Calculations on In2O3 (R3m, #160) with SevenNet-l3i5+D3(BJ) (machine-learned potential) yield a total-energy difference E − E_R-3c of 78.83 meV per atom.
Calculations on NbLiO3 (C2/m, #12) with DFT-PBEsol (remark: doubtful: it includes the strain energy of another functional's geometry) yield a total-energy difference E − E_R-3c of 30.85 meV per atom.